According to r2SCAN, rhombohedral MgBe2Zn2Te5 (R3m, rhombohedral) has a hole effective mass (harmonic mean over directions) of 0.317 m₀.
At the HSE06 level, tetragonal Sr4GeSe5 (I4, tetragonal) (lattice parameters set to Ca4GeSe5 values) shows a calculated band gap of 2.44 eV.